DFT results

| Crystal | Symmetry | Method | Result |
|---|---|---|---|
| lanthanum iron oxide (La₃FeO) | Pm3̄m, no. 221 | PBEsol+SOC | total magnetic moment per atom 0.54 μ_B/atom |
| BaRuFeS6 | P-6m2 | r2SCAN meta-GGA | theoretical energy band gap 0.00 eV |